Relaxed structures from a DFT study of interstitial O near the interface of amorphous Al2O3 on amorphous In3GaZn2O8

They can include metastable forms and reference structures, such as a clean host or a free molecule. Learned potentials proposed many of the starting structures, and made any amorphous part.

A periodic cell (Al104Ga20In60O317Zn40, charge +1, net moment 1 μB), relaxed in HSE06:
541
Lattice="11 11 0 -11 11 0 0 0 26.1985" pbc="T T T"
O 7.541 9.466 0.247
O 0.33 10.064 0.212
O 0.328 21.054 0.201
O -3.465 9.462 0.251
In -2.75 3.518 0.395
In -2.768 14.515 0.411
O -5.469 7.174 0.609
O 5.521 7.18 0.592
In 2.583 3.746 0.654
In 2.585 14.748 0.667
Zn -4.083 11.221 0.798
Zn 6.934 11.229 0.799
Zn -7.402 11.337 0.77
Zn 3.605 11.34 0.779
O -1.753 5.169 1.009
Ga -5.258 5.293 1.044
O -1.745 16.155 1.012
Ga -5.26 16.303 1.036
In 3.459 7.463 1.09
O 1.31 7.711 1.137
In -1.62 9.094 1.09
O -5.001 14.189 1.134
O 5.996 14.198 1.144
In 3.467 18.461 1.093
O 1.318 18.71 1.134
In -1.61 20.089 1.072
O 3.872 5.217 1.41
In 0.105 6.005 1.415
O 3.872 16.219 1.419
In 0.108 17.008 1.412
Zn 0.066 2.4 1.615
Zn 0.057 13.408 1.618
O -1.807 2.252 1.702
O -7.724 9.668 1.741
O 3.272 9.668 1.741
O -1.814 13.252 1.718
Zn -9.661 9.709 1.945
O -7.692 13.03 1.917
O 3.306 13.033 1.927
Zn 1.337 9.719 1.953
O 1.057 3.963 2.266
O 1.06 14.961 2.276
O -1.535 7.486 2.402
O -5.137 11.128 2.433
O 5.864 11.125 2.425
O -1.52 18.48 2.389
O -2.13 10.497 2.596
O 8.871 10.494 2.572
O -10.124 11.779 2.571
O 0.872 11.794 2.586
O -4.46 5.669 2.744
Zn -2.522 5.721 2.712
O -4.452 16.67 2.732
Zn -2.512 16.715 2.713
In -5.634 13.128 2.775
In 5.363 13.125 2.774
O -7.069 7.265 3.146
O 3.925 7.26 3.138
Zn 4.13 5.172 3.413
Zn 4.145 16.176 3.422
Zn -2.113 2.709 3.531
Ga -0.661 11.086 3.519
Ga 10.335 11.075 3.509
Ga -8.641 12.523 3.473
Ga 2.357 12.535 3.488
O 0.576 6.492 3.597
In -6.72 9.441 3.568
O 0.259 9.436 3.634
In 4.274 9.435 3.567
Zn -2.108 13.7 3.553
O 0.591 17.492 3.602
O 0.263 20.43 3.632
O -3.829 12.956 3.949
O 7.173 12.959 3.938
O -1.548 4.493 4.01
O -1.538 15.488 4.018
Ga -0.785 7.728 4.108
In 7.27 10.698 4.138
Ga -0.773 18.726 4.095
O -4.845 8.938 4.189
O 6.149 8.929 4.189
In -3.723 10.702 4.162
O -6.253 14.511 4.182
O 4.744 14.506 4.182
In 0.658 4.425 4.301
Zn 2.32 7.093 4.273
O -7.462 11.336 4.288
O 3.537 11.336 4.282
In 0.668 15.429 4.311
Zn 2.336 18.095 4.289
O -0.944 1.483 4.605
In -4.545 6.912 4.563
In 6.451 6.897 4.554
O -0.952 12.472 4.639
O 2.67 5.26 4.821
O 2.68 16.262 4.833
O 1.783 2.568 4.877
O 1.784 13.57 4.906
O -2.442 7.144 5.001
O -2.439 18.133 4.978
O -8.042 8.691 5.226
O 2.944 8.689 5.208
Zn 1.194 9.49 5.382
Zn 1.204 20.482 5.38
O -2.164 10.173 5.617
O 8.847 10.176 5.563
In -4.67 13.87 5.619
In 6.325 13.886 5.604
O -4.122 4.995 5.653
O -4.113 15.98 5.661
O -0.141 8.093 5.886
O -0.145 19.091 5.882
In -2.025 4.985 6.043
Zn -6.652 11.491 6.042
O -4.628 11.493 6.002
Zn 4.35 11.492 6.029
O 6.375 11.502 5.98
In -2.02 15.98 6.047
In 3.135 3.863 6.187
O -5.804 6.949 6.246
O 5.171 6.907 6.217
In 3.128 14.877 6.217
O 0.118 4.847 6.275
O 0.124 15.848 6.289
Zn 1.164 1.591 6.515
In -1.818 12.036 6.518
In 9.16 12.053 6.465
Zn 1.183 12.598 6.562
O -6.473 13.377 6.596
O 4.526 13.377 6.595
O -2.875 2.953 6.742
In -2.094 8.405 6.843
O -2.863 13.937 6.757
In -2.1 19.405 6.791
O -9.819 10.656 6.862
O 1.185 10.658 6.872
Zn 0.389 6.566 7.048
In -7.086 8.249 7.106
In 3.9 8.222 7.073
Zn 0.39 17.572 7.057
Zn -5.108 5.481 7.278
Zn -5.132 16.455 7.274
O -0.396 2.019 7.497
O -1.635 6.412 7.633
O 4.362 10.241 7.557
O -6.658 10.273 7.598
O -0.382 13.021 7.55
O -1.639 17.418 7.631
O 2.13 2.825 7.739
O 2.141 13.841 7.788
O 1.804 7.746 7.854
O 7.192 8.731 7.899
O 1.792 18.765 7.861
O 4.179 4.698 8.042
O -3.794 8.747 7.985
In -4.527 10.755 8.005
In 6.469 10.752 7.974
O 4.195 15.716 8.036
Ga 0.954 9.455 8.213
Ga 0.943 20.477 8.217
O 8.378 11.55 8.377
O -2.604 11.555 8.447
In -7 13.518 8.68
In 4.052 13.532 8.673
O -0.786 9.119 8.77
In -3.236 13.781 8.839
In 7.804 13.78 8.838
O -0.807 20.169 8.796
O -4.165 4.838 8.898
O -5.049 12.708 8.9
O 5.992 12.716 8.923
O -4.17 15.823 8.891
In 0.379 3.007 9.097
In 0.367 14.047 9.132
Zn -2.353 5.598 9.239
O -6.587 7.999 9.2
O 4.406 7.963 9.16
Zn -2.367 16.608 9.234
O -1.551 3.843 9.706
Zn 2.257 7.499 9.799
In 6.567 8.102 9.77
O -9.156 9.641 9.83
O 1.865 9.638 9.821
In 4.011 10.027 9.79
In -7.023 10.073 9.835
O -1.583 14.86 9.765
Zn 2.257 18.528 9.799
In -4.416 8.162 9.882
O 3.401 11.986 9.883
In 4.785 5.215 9.992
O -7.683 12.034 9.968
In 4.821 16.289 9.971
O 6.111 10.118 10.148
O -4.923 10.184 10.183
In 9.294 11.099 10.161
O -0.091 1.31 10.337
Ga -0.859 8.078 10.329
In -1.705 11.174 10.271
Ga -0.874 19.096 10.344
O 1.797 3.793 10.382
O -2.492 7.197 10.411
O -0.038 12.337 10.41
O 1.753 14.92 10.395
O -2.508 18.216 10.393
Zn 1.663 11.492 10.567
O 0.492 17.95 10.639
O 0.521 6.953 10.669
Zn -9.432 11.452 10.662
O -6.412 14.273 10.691
O 4.609 14.33 10.668
Zn -5.107 12.611 10.895
Zn 5.953 12.625 10.902
O -3.089 12.73 10.859
O 7.983 12.676 10.869
O 3.194 6.322 11.033
O 3.195 17.36 11.027
O -4.996 6.523 11.133
O 6.003 6.498 11.073
O -1.178 9.531 11.523
Ga 3.009 14.04 11.539
O -1.18 20.544 11.528
Ga -8.033 13.859 11.572
In 1.385 5.346 11.842
In -1.779 2.963 11.868
In -1.982 14.1 11.885
In 1.37 16.443 11.859
O -7.281 9.544 12.014
O 3.768 9.479 11.977
Zn -3.148 6.394 12.145
O 2.138 12.569 12.171
Zn -3.201 17.55 12.17
In 4.516 7.421 12.265
In -6.526 7.492 12.282
O -8.888 12.385 12.301
O -0.156 3.992 12.428
O -0.125 14.789 12.484
O -3.05 4.533 12.61
O -4.787 8.561 12.716
O -5.644 12.242 12.699
O 5.387 12.176 12.665
O -3.065 15.68 12.682
O 2.893 4.182 12.849
O 6.244 8.472 12.752
Zn 5.561 10.285 12.763
Zn -5.494 10.35 12.804
O 2.859 15.286 12.87
Ga 0.589 12.984 13.005
O -1.151 12.421 13.152
O -0.964 1.423 13.319
Ga -1.121 8.967 13.299
Ga -1.094 20.03 13.318
O -2.331 7.583 13.51
O -2.296 18.633 13.54
Ga 0.858 1.474 13.603
In 2.496 9.285 13.576
In -8.532 9.458 13.663
O 0.596 8.428 13.809
O 1.236 11.069 13.817
O 0.607 19.445 13.757
O 0.676 16.766 13.888
O 0.827 5.711 13.988
O 3.466 7.464 14.012
O 3.396 18.516 13.997
Al -0.06 4.23 14.152
Ga 5.901 13.005 14.194
Ga -5.099 13.065 14.218
O 5.667 14.849 14.211
Al -0.103 15.269 14.218
Al -3.494 4.196 14.282
O -5.339 14.912 14.273
Al -3.513 15.265 14.344
Zn 3.822 4.488 14.408
Zn 3.873 15.493 14.392
O 7.698 13.4 14.47
O -3.296 13.465 14.466
In -3.912 8.506 14.598
In 7.112 8.502 14.638
O -9.62 10.991 14.564
O 0.869 13.867 14.649
O 0.941 2.914 14.747
O 6.322 10.436 14.688
O -4.659 10.458 14.686
O -1.587 9.932 14.833
O 9.408 9.968 14.854
Al 0.692 18.128 14.936
O -1.572 4.487 15.031
Al 0.686 7.088 14.98
O 0.767 11.081 15.02
O -1.602 15.525 15.086
In -1.834 12.098 15.16
In 9.149 12.101 15.224
O -3.749 5.675 15.36
O -3.747 16.743 15.406
O 2.941 9.401 15.63
O -7.973 9.355 15.732
Al -7.391 7.608 15.847
O -0.846 7.25 15.882
Al 3.616 7.619 15.871
O -5.402 7.668 15.95
O -5.745 12.583 15.937
O 5.236 12.56 15.921
O 4.038 16.753 15.932
O -0.816 18.284 15.895
O 4.028 5.775 15.96
Al -2.061 5.944 15.955
O 5.584 7.695 15.985
Al -2.06 17.012 16.012
O 1.89 17.816 16.149
O 1.896 6.88 16.207
O 2.995 14.496 16.24
O 3.006 3.539 16.297
Al -1.277 8.959 16.327
Al -9.181 10.54 16.272
Al -4.846 11.069 16.303
Al 6.137 11.061 16.302
Al -1.253 19.993 16.331
Al -5.246 5.849 16.414
Al 5.741 5.868 16.445
Al 1.191 13.603 16.394
Al 1.216 2.658 16.509
Al 1.822 10.429 16.502
O -2.961 8.489 16.625
O 8.06 8.474 16.645
O -0.634 13.075 16.648
O -0.618 2.079 16.69
Al 2.356 5.197 16.728
Al 2.35 16.154 16.695
O -3.16 11.421 16.77
O 7.815 11.402 16.798
O 2.033 12.125 16.887
O -8.954 12.16 16.89
Al 4.528 13.857 16.947
O 0.276 20.747 16.938
O 0.244 9.66 17.047
Al -6.463 13.874 16.967
O 0.638 15.285 16.957
O 0.639 4.329 17.053
O -5.269 15.188 17.245
O 5.721 15.169 17.226
Al -1.235 3.583 17.413
O -5.523 9.848 17.391
O 5.458 9.857 17.406
Al -1.223 14.59 17.382
O -2.132 5.157 17.536
Al -4.494 8.277 17.494
Al 6.516 8.288 17.516
O -2.117 16.177 17.572
O -2.956 13.899 17.832
O 8.031 13.884 17.84
O -7.192 7.749 17.851
O 3.785 7.785 17.867
O -4.4 6.408 17.97
O -4.404 17.428 17.993
Al -3.752 4.45 18.122
Al -3.741 15.457 18.135
O 2.567 10.238 18.226
O -8.428 10.275 18.212
Al -6.943 9.404 18.329
Al -3.085 12.238 18.332
Al 4.086 9.409 18.403
Al 7.9 12.23 18.354
O 2.506 16.299 18.442
O 2.516 5.327 18.476
O -6.804 13.047 18.461
O 4.189 13.037 18.453
Al -8.469 12.154 18.718
Al 2.529 12.173 18.742
Al 0.819 20.642 18.673
O 1.413 2.593 18.821
Al 0.772 9.608 18.79
O 1.42 13.588 18.846
Al 2.672 17.962 18.945
Al 2.68 6.978 18.989
Al 1.077 4.388 19.106
Al 1.087 15.373 19.122
O 1.301 19.015 19.146
O -0.817 3.506 19.199
O 1.299 8.003 19.239
O -4.212 8.552 19.245
O -4.538 11.628 19.152
O 6.45 11.619 19.174
O -0.796 14.513 19.174
O 6.779 8.566 19.266
O -0.867 20.115 19.267
O -0.884 9.103 19.373
O -1.678 11.904 19.367
O 9.316 11.899 19.367
O 0.023 16.773 19.436
O 0.003 5.768 19.473
Al -0.127 1.866 19.55
O -10.231 11.224 19.566
O 0.777 11.225 19.593
Al -0.124 12.872 19.561
Al -3.823 6.823 19.696
Al -3.813 17.832 19.713
O -3.531 4.756 19.874
O -3.522 15.768 19.882
Al -1.586 16.067 19.94
Al -0.357 18.46 19.902
Al -1.6 5.048 19.975
Al -0.386 7.439 19.966
Al -5.934 12.571 19.969
Al 5.061 12.565 19.976
O -2.097 17.836 20.024
O -2.117 6.815 20.054
O -6.506 9.385 20.122
O 4.498 9.385 20.167
Al -4.658 10.016 20.278
Al 6.353 10.024 20.317
Al -1.561 10.399 20.305
Al 9.464 10.373 20.266
O -7.671 11.913 20.399
O 3.344 11.891 20.398
O 3.394 17.797 20.54
O 3.427 6.798 20.57
O 1.811 4.34 20.919
O -5.108 6.413 20.868
O 5.917 6.418 20.899
O 1.808 15.342 20.919
O -5.103 13.858 20.977
O 5.882 13.864 20.973
O -3.076 10.245 21.073
O 7.954 10.237 21.072
O 0.422 1.919 21.286
Al -6.213 7.794 21.28
Al 4.81 7.788 21.332
O 0.413 12.934 21.297
Al -4.885 15.657 21.338
Al 6.103 15.664 21.328
O -5.462 11.393 21.37
O 5.548 11.399 21.397
O -8.941 9.843 21.548
Al -7.231 10.515 21.468
Al 3.756 10.501 21.505
Al -10.067 11.205 21.468
Al 0.913 11.225 21.523
O -1.19 4.648 21.649
O 2.031 9.852 21.561
O -1.184 15.659 21.619
O 0.129 18.448 21.613
Al 2.92 5.518 21.665
O 0.1 7.443 21.671
O 10.392 10.419 21.739
Al 2.915 16.528 21.657
O -0.639 10.458 21.78
O -4.879 8.815 21.946
O 6.143 8.83 21.972
Al 1.346 3.115 22.099
Al 1.342 14.128 22.109
O 4.333 4.586 22.224
O 4.332 15.602 22.215
Al -4.508 12.691 22.311
Al 6.481 12.715 22.309
Al 1.658 8.181 22.41
Al 1.67 19.172 22.39
Al 0.082 5.765 22.547
Al 0.076 16.779 22.517
O -7.411 8.268 22.578
O 3.588 8.321 22.588
Al -3.503 9.595 22.653
Al 7.532 9.608 22.662
O -2.851 13.313 22.697
O 8.139 13.314 22.698
O -3.852 4.872 22.834
O 1.861 6.334 22.814
O -3.845 15.87 22.841
O 1.847 17.322 22.81
Al -2.211 4.116 22.994
O -8.271 13.421 23.016
O 2.736 13.452 23.02
Al -2.195 15.136 22.983
O 0.619 4.068 23.345
O -7.05 10.925 23.282
O 3.951 10.95 23.3
O 0.594 15.071 23.345
O -10.014 11.42 23.434
O 1.004 11.461 23.446
Al -0.579 21.008 23.433
O -2.088 8.902 23.47
Al -0.627 9.992 23.456
O -4.023 11.095 23.547
Al -6.884 14.396 23.518
Al 4.121 14.429 23.527
O -2.054 19.916 23.469
O 7.005 11.106 23.569
O -5.443 13.386 23.689
O 5.557 13.404 23.693
O -1.24 16.902 23.743
O -1.227 5.889 23.779
O 0.697 8.837 23.871
Al -8.381 11.859 23.877
Al 2.633 11.9 23.9
O 0.709 19.812 23.856
O 4.974 6.477 24.046
O -6.044 6.434 24.096
Al -4.496 5.767 24.241
Al -6.9 7.906 24.208
Al 4.1 7.934 24.215
Al -4.492 16.781 24.234
Al -5.625 10.807 24.335
Al 5.386 10.826 24.344
Al 8.519 12.515 24.259
Al -2.45 12.555 24.268
Al -1.807 7.382 24.421
Al -1.798 18.393 24.409
O -1.676 3.359 24.605
O -1.197 11.329 24.572
O 9.804 11.326 24.563
O -1.68 14.369 24.606
O -3.498 7.118 24.842
O -5.653 9.101 24.8
O 5.343 9.124 24.814
O -3.491 18.135 24.834
Al 0.056 3.829 24.974
Al 0.055 14.831 24.981
O 2.771 8.056 25.344
O -7.01 14.382 25.301
O 3.988 14.391 25.308
O 2.78 19.05 25.345
Al 0.507 0.591 25.356
Al 0.512 11.594 25.356
O -4.429 4.618 25.583
Al 0.971 8.416 25.629
O -8.674 11.599 25.55
O 2.329 11.62 25.568
O -3.559 12.793 25.642
O 7.439 12.793 25.65
Al -5.335 13.572 25.588
Al 5.669 13.592 25.596
O -4.433 15.642 25.586
Al 0.981 19.403 25.617
O -0.789 7.792 25.79
Al -4.499 8.217 25.818
Al 6.502 8.227 25.813
O -5.832 11.755 25.825
O 5.169 11.772 25.831
O -0.776 18.771 25.785
O 0.435 2.308 25.853
O 0.421 13.309 25.858
O 1.01 4.921 25.979
O 1.014 15.92 25.983
